r²SCAN+rVV10//rev-vdW-DF2 predicts that SiH2I2* dissociating to SiH2I* + I* on Co/Si-terminated CoSi(100) at 0.6 iPr-dad/nm² (1.56 nm² cell, iPr-dad: 1,4-diisopropyl-1,4-diazabutadiene) (remark: the same calculation in rev-vdW-DF2 missed its lab check on clean surfaces' barriers; the slab's lower magnetic state isn't used) has an energy of the transition state relative to the gas-phase reactant of -2.71 eV.
r²SCAN+rVV10 predicts that a parallel-plate capacitor of wurtzite-type AlN(0001) with both Pt(111) plates grounded (8 cation planes thick, fcc Pt strained to fit the film, abrupt single-domain model, with 1/3 H added for each outermost cation at its top interface, polarized away from the top interface, at the interface that the polarization points toward) (remark: not checked against measurements; an electrode reconstructed) has an areal density of contacts from the film's Al to the electrode's Pt of 28.0 per nm², a shortest length of contacts from the film's Al to the electrode's Pt of 2.48 Å and a mean length of contacts from the film's Al to the electrode's Pt of 2.73 Å.
HSE06 hybrid DFT gives the Si–W complex (Si_{Hf}–W_{Hf}) in Hf1 O4 Zr1 (space group #7) (polar orthorhombic phase, Hf and Zr in alternate (001) planes, charge 0, spin 1, about C1 symmetry, nucleus: O with 1 W at 1.97 Å and 2 Zr at 2.01 to 2.11 Å, 1.97 Å from the atom with the most spin) a principal ¹⁷O hyperfine value (smallest in size) of 2.56 MHz, a principal ¹⁷O hyperfine value (middle in size) of -3.70 MHz, a principal ¹⁷O hyperfine value (largest in size) of 7.35 MHz and a core-polarization part of the isotropic ¹⁷O hyperfine coupling of 1.88 MHz.
HSE06 on r²SCAN geometries predicts that an O atom (bonded to 3 Ga; 2.78 Å from the defect) at an O vacancy holding one H (charge -1; as H on metal; the missing O was bonded to 3 Ga; nearest metals Ga at 1.8 Å, Ga at 1.8 Å, Ga at 2.0 Å, Ga at 3.3 Å and Ga at 3.6 Å) in amorphous In-Ga oxide (In:Ga = 1:5) (remark: such values missed their lab check; a learned potential made the glass; metals trap two of the electrons, and in HSE06 such forms are almost never as stable as charge +1) has a quadrupole coupling C_Q of ¹⁷O of 4.74 MHz.
optB86b-vdW on r²SCAN geometries gives an interstitial Sn atom (Sn_{i}) in hexagonal B2 Hf1 (space group #191) (remark: not checked against measurements; may not be converged with the cell's size; it pushes an atom of B off its site) a solution energy (against bulk Sn) of 13.47 eV.
optB88-vdW//rev-vdW-DF2 gives cyclo[CCHCHCHCHCH](ads) → cyclo[CCCHCHCHCH](ads) + H(ads) over Si-terminated Mo5Si3 (110) (remark: not checked against measurements) a reaction energy (each species adsorbed separately) of -0.50 eV.
rev-vdW-DF2//r²SCAN+rVV10 gives the ligand transfer F* + SiCl2(CH3)2 → Cl* + SiFCl(CH3)2, which hands Cl to a top In atom (originally bonded to 3 O and 3 F) on fluorinated (111) facet of bixbyite In2O3 carrying 3.4 F per square nanometre (1.78 nm² surface cell) (remark: not checked against measurements; the reagent may bind far more strongly at the surface's O) an adsorption energy before reaction (negative if bound) of -0.36 eV.
PBEsol ΔSCF on r²SCAN+rVV10 geometries predicts that a surface Hf atom (bonded to 6 O; 1.5 Å below the adsorbate-free surface's top heavy atom) beside the adsorbed product of the step O-H* + (O)2Hf(NEtMe)2* → (O)3Hf(NEtMe)* + HNEtMe (earlier: Hf(NEtMe)4 binds at O-H and loses NEtMe as HNEtMe, then the grafted group loses NEtMe as HNEtMe to another O-H) on hydroxylated monoclinic HfO2 (001) facet with 7.6 μ-OH groups per nm² (adsorption density 0.95 nm⁻²) (remark: its lab check passed, but had no case like this; the product may have lower forms; less sure for a transition metal in a compound) has a core-level Hf 4f7/2 binding-energy shift (relative to the substrate's own line) of -0.42 eV.
transition-state theory with Eckart tunneling on ωB97M-V//ωB97X-D3(BJ) predicts that the gas-phase protolysis Mo((CH3)3CN)2Cl2 + HI → Mo((CH3)3CN)2ClI + HCl (remark: this method missed its lab check on rates) has a log10 of the reaction probability per collision (100 °C, high-pressure limit) of -9.2, a log10 of the reaction probability per collision (200 °C, high-pressure limit) of -8.1, a log10 of the reaction probability per collision (300 °C, high-pressure limit) of -7.4 and a log10 of the reaction probability per collision (400 °C, high-pressure limit) of -6.9.
CCSD(T)//ωB97X-D3(BJ) gives the gas-phase ligand-exchange reaction NbF5 + Ga(CH3)3 → Nb(CH3)F4 + Ga(CH3)2F (remark: not checked against measurements) a reaction enthalpy at 298 K of 28.8 kJ/mol.
optB88-vdW//rev-vdW-DF2 gives MoO2Br2* dissociation to MoO2Br* + Br* on Al/Mo(321) with 5.4 Al atoms/nm² (surface cell area 1.11 nm²) (remark: the same calculation in rev-vdW-DF2 missed its lab check on clean surfaces' barriers) an energy of the transition state relative to the gas-phase reactant of -5.11 eV.
HISS predicts that near-interface O interstitial in the o-HfO2(100)/a-SiO2 stack (0.1 Å into the orthorhombic HfO2 from interface 1, bonded to 1 Hf + 1 O at charge +1, bonded to 1 Hf + 1 Si at charge -2) (remark: one site in one model; the same calculation in HSE06 missed its lab check) has an effective correlation energy U (charge 0) of 1.15 eV and an effective correlation energy U (charge -1) of -1.28 eV.
HSE06 on r²SCAN geometries gives a Zn atom (neighbours O at 1.90, 1.92 and 1.93 Å; nearest metal Ga at 3.20 Å; 2.56 Å from the defect) at an O vacancy holding one H (charge 0; as H on metal; the missing O was bonded to 2 Ga and 2 Zn; nearest metals Zn at 1.8 Å, Ga at 2.1 Å, Zn at 2.6 Å, Ga at 2.8 Å and Zn at 3.1 Å) in non-crystalline Ga-Zn oxide of metal composition Ga:Zn = 1:1 (remark: not checked against measurements; a learned potential made the glass; it may ionize in a larger cell; the isotropic part lacks core polarization; this form is never the stable one in HSE06) an isotropic ⁶⁷Zn hyperfine coupling of 87.1 MHz, a principal ⁶⁷Zn hyperfine value (smallest in size) of 86.0 MHz, a principal ⁶⁷Zn hyperfine value (middle in size) of 86.2 MHz and a principal ⁶⁷Zn hyperfine value (largest in size) of 89.1 MHz.
r2SCAN meta-GGA predicts that Ga migration by the vacancy mechanism in ZrN (space group Fm-3m) (on N's site, paired with a vacancy of N, rich limits set by the pure elements or spontaneous vacancies, ignoring other compounds) (remark: this method missed its lab check; diffusion in real samples may be far faster) has an activation energy of diffusion with equilibrium vacancies (Zr-rich) of 3.15 eV and an activation energy of diffusion with equilibrium vacancies (N-rich) of 5.36 eV.
TASK predicts that interstitial oxygen near the interface between amorphous SiO2 and the underlying amorphous InGaZnO4 (a-InGaZnO4, distance to interface 1: 4.7 Å, bonded neighbors at q = +2: 1 In, 1 O, 1 Zn, at q = -2: 1 Ga, 1 In, 1 Zn) (remark: one site in one model; not converged with the cell's size; the same calculation in HSE06 missed its lab check) has an effective correlation energy U (charge -1) of -0.86 eV.
HSE06 hybrid DFT predicts that the Cd–S complex (Cd_{Ga}–S_{N}) in wurtzite GaN (most stable geometry for each charge state) (remark: not checked against measurements) has a relaxation volume (charge +1, Fermi level at the valence band top) of 20.4 Å³, a relaxation volume (charge +1, Fermi level at the conduction band bottom) of 26.5 Å³, a slope of the formation energy with tensile biaxial strain in the (001) plane (charge +1, Fermi level at the valence band top) of -362 meV/%, a slope of the formation energy with tensile strain under uniaxial stress along [100] (charge +1, Fermi level at the valence band top, minimum over orientations) of -144 meV/% and a slope of the formation energy with tensile strain under uniaxial stress along [100] (charge +1, Fermi level at the valence band top, maximum over orientations) of -99 meV/%.
r2SCAN meta-GGA gives a Mg-for-Si substitution next to a vanadium-for-Si substitution in 4H-SiC (space group #186) (4H polytype, charge -1, Cs symmetry, local vibrational mode: the 4th highest of 5, mostly of atoms other than the defect's Mg, in a phonon gap) (remark: its lab check passed, but had no case like this; the structure may be metastable in r2SCAN) an isotope shift of the harmonic wavenumber (²⁶Mg in place of ²⁴Mg at the defect's Mg) of -1.2 cm-1 and an isotope shift of the harmonic wavenumber (¹³C in place of ¹²C at a C 2.10 Å from the defect's Mg) of -15.7 cm-1.
LAK on r²SCAN geometries gives an O atom (bonded to 4 In; 2.56 Å from the defect) at an O vacancy holding one H (charge +1; as H on metal; the missing O was bonded to 4 In; nearest metals In at 2.0 Å, In at 2.2 Å, In at 2.2 Å, In at 2.3 Å and Ga at 3.3 Å) in amorphous mixed oxide of indium, gallium and zinc in the atomic proportions 3:2:1 (remark: such values missed their lab check; a learned potential made the glass) a quadrupole coupling C_Q of ¹⁷O of 2.32 MHz.
rev-vdW-DF2 gives a single Cr adatom on bare TaC(100) (remark: the same calculation in r2SCAN+rVV10 missed its lab check on barriers) a hopping diffusion barrier in the easiest direction of 0.320 eV.
B3LYP-D4/C-PCM gives the first transition state in the aqueous cleavage of the Si-O bond of Si(OSiH3)2(OH)-OH (a cluster model of SiO2) by two HF (3 further explicit waters, etchant at 1 mol/L, its parts already together, associative path; at this point: Si-F forms and H transfer) a Si-O distance (bond to the leaving group) of 1.646 Å, a magnitude of the imaginary frequency of 132 cm-1, a Si-F distance (forming bond) of 2.136 Å and an angle between the forming bond and the bond to the leaving group of 83 degrees.
binary-encounter-Bethe (BEB) theory on G0W0 levels//ωB97X-D3(BJ) gives gaseous In(NMe2)2 (name: bis(dimethylamido)indium) (remark: not checked against measurements) an electron energy at the peak of the ionization cross section of 72 eV.
r2SCAN meta-GGA gives the Sr–vacancy complex (Sr_{La}–V_{O}) in A-type La2O3 (charge state -1, at the O site with 6 La neighbors at 2.73 Å) (remark: such values missed their lab check, which had only other elements) an initial-state La 3d binding-energy shift from the perfect crystal (mean over 2 atoms 3.1 Å from the defect's centre, the lower in value of 2 sorts there) of -0.27 eV, an initial-state La 3d binding-energy shift from the perfect crystal (mean over 2 atoms 3.1 Å from the defect's centre, the higher in value of 2 sorts there) of -0.21 eV and an initial-state La 3d binding-energy shift from the perfect crystal (one atom 4.2 Å from the defect's centre) of -0.23 eV.
ωB97M-V/C-PCM//B3LYP-D4 gives the attack of OH⁻, accompanied by N(CH3)4⁺, that cleaves the Si–Ge bond of SiH(OH)2-GeH3 (a molecular model of SiGe) in water (reactants plus 3 explicit H2O, preformed etchant complex conc. 1 M, associative mechanism) (remark: this method missed its lab check) a Gibbs energy of the reactant complex relative to the separated reactants (25 °C) of -19.2 kJ/mol, a Gibbs energy of the first transition state relative to the separated reactants (Si-O forms and 2 H transfers, 25 °C) of 18.7 kJ/mol, a Gibbs energy of the first intermediate relative to the separated reactants (adduct, 25 °C) of -17.1 kJ/mol, a Gibbs energy of the second intermediate relative to the separated reactants (with the bond broken and a new group on the center, 25 °C) of -68.3 kJ/mol, a Gibbs energy of the third transition state relative to the separated reactants (H transfer, 25 °C) of -52.7 kJ/mol and a Gibbs energy of the product complex relative to the separated reactants (25 °C) of -108.6 kJ/mol.
r2SCAN meta-GGA predicts that Be_Al at an a-type edge threading dislocation in hexagonal Al1 N1 (space group #186) (Burgers vector 1/3⟨11-20⟩, line along [0001], glide plane (1-100), core structure: 4 ring, one defect per 10.0 Å of line) (remark: this method missed its lab check in Si; the clean core has a lower form, which was corrected for) has a binding energy to the dislocation (positive if they attract, charge -1) of 1.78 eV and a binding energy to the dislocation (positive if they attract, charge 0) of 2.34 eV.
r²SCAN-D4//ωB97X-D3(BJ) predicts that the gas-phase abstraction Ir(cod)Cp + OH → Ir(cyclo[CH2CH2CHCHCH2CHCHCH])Cp + H2O (cod: 1,5-cyclooctadiene) (remark: the same calculation in ωB97M-V missed its lab check on activation energies) has an activation enthalpy at 298 K (from separated reactants, doublet path) of -46.1 kJ/mol.
ωB97X-D3(BJ) gives the gas-phase ligand exchange Pt(CH3)2(CO)2 + SiH3N(CH3)2 → Pt(N(CH3)2)(CH3)(CO)2 + SiH3CH3 an activation entropy at 298 K and 1 bar (from separated reactants, singlet path) of -228.6 J/(mol K) and a zero-point contribution to the activation enthalpy (from separated reactants, singlet path) of 8.9 kJ/mol.
RPBE//rev-vdW-DF2 gives the reaction AlH3(N(CH3)3)* → AlH2(N(CH3)3)* + H* on Al/Cu-terminated η2-CuAl(001) (axes b < c < a) (remark: this method puts whole depositions too far uphill) a reaction energy (each species adsorbed separately) of 0.23 eV.
r2SCAN meta-GGA gives orthorhombic Hf1 Si2 (space group #63) (C49 structure with c < a < b, shearing of (010) planes toward [100], other stresses fully relaxed) a shear modulus (at small strain) of 119 GPa.
rev-vdW-DF2 predicts that the band of the Si-O stretch of O bonded to Hf and Si (the higher in wavenumber of 2 such; one mode per cell) at the reacting site after the step (O)2Hf(NEtMe)2* + H2O → (O)2Hf(NEtMe)(OH)* + HNEtMe (earlier: Hf(NEtMe)4 binds at O-H and loses NEtMe as HNEtMe, then the grafted group loses NEtMe as HNEtMe to another O-H) on amorphous SiO2 with 4.1 OH per nm² (1.5 nm² cell) (remark: not checked against measurements; one small patch, and a learned potential made the glass; the product may have lower forms) has an infrared intensity (per cell, field normal to the surface) of 160 km/mol.
ωB97M-V/C-PCM//B3LYP-D4 predicts that the Si–O scission in SiF3–OAl(OH)3⁻ by HF in aqueous solution (cluster model for Al-bearing silicate) (3 additional explicit H₂O, etchant at 1 mol L⁻¹, associative reaction path) (remark: this method missed its lab check; the change with temperature is unreliable; the metal has fewer neighbors than in many solids, so may react far more easily than its film; the metal may hold too few waters; forms with a further bridge, which can be much lower, were left out) has a log10 of the Eyring rate per bond in s⁻¹ (80 °C, 1 mol/L of etchant) of 8.0.
HISS gives interstitial C near SiO2 on the (0001)/(000-1) faces of 4H-SiC, model 3 (3.6 Å into the 4H-SiC from interface 2, the C face, (000-1), of 4H-SiC against SiO2, bonded to 1 C + 3 Si at charge +2, bonded to 1 C + 3 Si at charge -2) (remark: one site in one model; shallow levels aren't counted; includes a wider rearrangement of the stack; its depth differs with its charge) a stable charge with the Fermi level at the VBM of 4H-SiC of 2 e and a stable charge with the Fermi level at the CBM of 4H-SiC of -2 e.
rev-vdW-DF2 gives Rh(C2H4) adsorbed on Al/Rh-terminated RhAl(110) precovered with 4.0 Al(CH3) per nm² (1.01 nm² cell) (remark: this method missed its lab check on clean surfaces) a formation energy (against Rh(s), CH4(g) and H2(g)) of 0.67 eV and a change in adsorption energy from the clean surface (positive if weaker) of -1.33 eV.